Calculated properties

| Crystal | Symmetry | System | Method | Remark | Result |
|---|---|---|---|---|---|
| InGaZnO4 | P2/m, monoclinic | F–H complex (F_i–H_i), Ga and Zn ordered in rows, charge +1, spin 1/2, about C1 symmetry, nucleus: O with 2 Ga at 1.81 to 2.07 Å and 1 Zn at 2.02 Å, 2.25 Å from the atom with the most spin | DD-PBE0 on HSE06 geometries | a lower, rearranged state exists | isotropic ¹⁷O hyperfine coupling a -41.6 MHz; axial ¹⁷O hyperfine coupling b (A∥ = a + 2b) -60.6 MHz; quadrupole coupling eQVzz/h of ¹⁷O -4.63 MHz; net spin on the atom (in its Voronoi cell) 0.360 electrons |
| sapphire (Al2O3) | - | In incorporated on the Al sublattice, charge +1, spin 1/2, about C1 symmetry, nucleus: O with 3 Al at 1.86 to 2.06 Å and 1 In at 2.37 Å, with the most spin | PBEsol on HSE06 geometries | - | isotropic ¹⁷O hyperfine coupling a -21.8 MHz; axial ¹⁷O hyperfine coupling b (A∥ = a + 2b) -57.2 MHz; quadrupole coupling eQVzz/h of ¹⁷O -5.85 MHz; net spin on the atom (in its Voronoi cell) 0.363 electrons |
| bixbyite In2O3 | Ia-3, cubic | F–N complex (F_O–N_O), charge +1, spin 1/2, about C1 symmetry, nucleus: O with 4 In at 2.17 to 2.22 Å, 2.91 Å from the atom with the most spin | DD-PBE0 on HSE06 geometries | - | isotropic ¹⁷O hyperfine coupling a -8.55 MHz; axial ¹⁷O hyperfine coupling b (A∥ = a + 2b) -7.33 MHz; quadrupole coupling eQVzz/h of ¹⁷O 1.94 MHz; net spin on the atom (in its Voronoi cell) 0.039 electrons |
| beta-Ga2O3 | - | Al–vacancy complex (Al_Ga–v_Ga), charge -1, spin 1, on the Ga site with 4 O at a mean 1.84 Å and the Ga site with 4 O at a mean 1.84 Å, about C2h symmetry, nucleus: O with 2 Ga at 1.97 Å, with the most spin, mean of 2 alike | DFT-HSE06 | - | isotropic ¹⁷O hyperfine coupling a -23.8 MHz; axial ¹⁷O hyperfine coupling b (A∥ = a + 2b) -67.6 MHz; quadrupole coupling eQVzz/h of ¹⁷O -14.6 MHz; field-gradient asymmetry η 0.31; net spin on the atom (in its Voronoi cell) 0.930 electrons; net s spin on the atom (in its PAW sphere) 0.013 electrons |
| low quartz (SiO2) | - | N–P complex (N_O–P_Si), charge -1, spin 1/2, about C1 symmetry, nucleus: O with 1 Si at 1.60 Å and 1 P at 1.71 Å, 1.71 Å from the atom with the most spin | DD-PBE0 on HSE06 geometries | this charge is never the stable one | isotropic ¹⁷O hyperfine coupling a -120 MHz; axial ¹⁷O hyperfine coupling b (A∥ = a + 2b) -29.4 MHz; quadrupole coupling eQVzz/h of ¹⁷O -5.71 MHz; net spin on the atom (in its Voronoi cell) 0.177 electrons |
| monoclinic HfO2 | P21/c | interstitial N, charge +2, spin 1/2, about C1 symmetry, nucleus: O with 4 Hf at 2.08 to 2.26 Å, 2.42 Å from the atom with the most spin | PBEsol on HSE06 geometries | - | isotropic ¹⁷O hyperfine coupling a -12.5 MHz; axial ¹⁷O hyperfine coupling b (A∥ = a + 2b) -4.01 MHz; quadrupole coupling eQVzz/h of ¹⁷O -1.08 MHz; net spin on the atom (in its Voronoi cell) 0.024 electrons |
| zircon-type HfSiO4 | - | P incorporated on the Si sublattice, charge -2, spin 1/2, about C1 symmetry, nucleus: O with 1 P at 1.80 Å and 2 Hf at 2.03 to 2.08 Å, 1.8 Å from the atom with the most spin | PBEsol on HSE06 geometries | this charge is never the stable one | isotropic ¹⁷O hyperfine coupling a -105 MHz; axial ¹⁷O hyperfine coupling b (A∥ = a + 2b) -16.7 MHz; net spin on the atom (in its Voronoi cell) 0.118 electrons |
| tetragonal rutile SnO2 | - | Sn vacancy defect, charge -3, spin 1/2, about C1 symmetry, nucleus: O with 2 Sn at 2.06 to 2.10 Å, with the most spin | DFT-HSE06 | - | isotropic ¹⁷O hyperfine coupling a -50.9 MHz; axial ¹⁷O hyperfine coupling b (A∥ = a + 2b) -133 MHz; quadrupole coupling eQVzz/h of ¹⁷O -14.1 MHz; field-gradient asymmetry η 0.70; net spin on the atom (in its Voronoi cell) 0.910 electrons; net s spin on the atom (in its PAW sphere) 0.013 electrons |